Calculated properties

- Mg4Ca3Ge4 (C2/m): HSEsol density of states within about 0.4 eV of the Fermi energy 0.100 states/eV per atom
- NiPdSb (F-43m): DFT (r2SCAN) density of states within about 0.4 eV of the Fermi energy 0.625 states/eV per atom
- La2Pd3InSn4 (P-4m2), neutral In interstitial, 30-atom cell: HISS density of states within about 0.4 eV of the Fermi energy 0.321 states/eV per atom
- BaLaTe2 (P4/mmm), neutral La vacancy, 32-atom cell: DFT (PBEsol) (remark: doubtful) density of states within about 0.4 eV of the Fermi energy 0.341 states/eV per atom
- PtRh2Mg (P4/mmm), Cd_Mg center, sublattice concentration 1/8: r2SCAN+SOC density of states within about 0.4 eV of the Fermi energy 0.814 states/eV per atom
- rock salt CrN (Fm-3m), Al_Cr center, x_Al = 6.25%: DFT (PBEsol) (remark: not the ground state) density of states within about 0.4 eV of the Fermi energy 0.929 states/eV per atom, spin polarization around the Fermi energy 49.99 %, net μ_spin per cell 28.6 μ_B, maximum atom-resolved spin moment 1.783 μ_B
- α-MoB2 (P6/mmm), Cl substituting for B, 1 in 16: DFT (PBEsol) density of states within about 0.4 eV of the Fermi energy 0.404 states/eV per atom
- Zn5PdMg2 (I4/mmm), Cu_Mg center, sublattice concentration 1/8: hybrid DFT (HSE06) (remark: doubtful: the k-mesh, or the interpolation on it, may be too coarse) density of states within about 0.4 eV of the Fermi energy 0.231 states/eV per atom
- TaHfC2 (R-3m), neutral Ta_Hf center, 28-site supercell: WC density of states within about 0.4 eV of the Fermi energy 0.277 states/eV per atom
- ordered BaMg2In0.5Ga1.5 (P-4m2), Li_Mg center (site 2 of 3), sublattice concentration 1/16: r2SCAN+SOC density of states within about 0.4 eV of the Fermi energy 0.604 states/eV per atom
- WTaSSe3 (P-3m1): optB86b-vdW density of states within about 0.4 eV of the Fermi energy 0.344 states/eV per atom
- BiPt16Sb (C2/m): OFR2 density of states within about 0.4 eV of the Fermi energy 0.987 states/eV per atom
- Si3C4 (Imm2): rev-vdW-DF2 density of states within about 0.4 eV of the Fermi energy 0.109 states/eV per atom
- NiIrHf (P21/m): r2SCAN+rVV10 density of states within about 0.4 eV of the Fermi energy 0.667 states/eV per atom
- Hf3NbMn8 (P3m1): hybrid DFT (HSE06) density of states within about 0.4 eV of the Fermi energy 0.340 states/eV per atom, spin polarization around the Fermi energy 3.16 %, maximum atom-resolved spin moment 3.324 μ_B
- Co6BSi2 (P-62m): DFT (LDA) density of states within about 0.4 eV of the Fermi energy 1.154 states/eV per atom, spin polarization around the Fermi energy -27.07 %, maximum atom-resolved spin moment 0.660 μ_B
- Al4CoIr2La (R-3m): BEEF-vdW density of states within about 0.4 eV of the Fermi energy 0.458 states/eV per atom
- ZnCo2Zr (Fm-3m), Al_Co center, sublattice concentration 1/16: DFT (r2SCAN) density of states within about 0.4 eV of the Fermi energy 0.485 states/eV per atom
- Ag3AuIn8 (Ibam): r2SCAN+rVV10 density of states within about 0.4 eV of the Fermi energy 0.346 states/eV per atom
- GaTa4Te4S4 (F-43m): optB88-vdW density of states within about 0.4 eV of the Fermi energy 0.616 states/eV per atom
- PdCoGe4 (R-3m), Ir_Co center, sublattice concentration 1/4: r2SCAN+rVV10 density of states within about 0.4 eV of the Fermi energy 0.326 states/eV per atom
- MnPdPt4 (C2/m): DFT (PBEsol) (remark: not the ground state) density of states within about 0.4 eV of the Fermi energy 1.161 states/eV per atom, spin polarization around the Fermi energy 22.10 %, G_VRH 76.84 GPa, polycrystalline Young's modulus (Hill) 208.2 GPa, highest Γ-point phonon frequency of the simulation cell 218.2 1/cm, maximum atom-resolved spin moment 3.698 μ_B
- Zr2Ru3In (P4/mmm): SCAN+rVV10 density of states within about 0.4 eV of the Fermi energy 0.376 states/eV per atom
- Si6C5Ge (Pm), N_C center (site 3 of 5), sublattice concentration 1/10: HSEsol density of states within about 0.4 eV of the Fermi energy 0.102 states/eV per atom